First-principles data

compound	symmetry	functional	theoretical hydrostatic band-gap deformation potential (∂E_g/∂ ln V) [eV]	band gap pressure coefficient [meV per GPa]	theoretical volume deformation potential of the minimum direct band gap [eV]
CaAl2O4	Cmcm	DFT-r2SCAN	-8.66	43.6	-8.66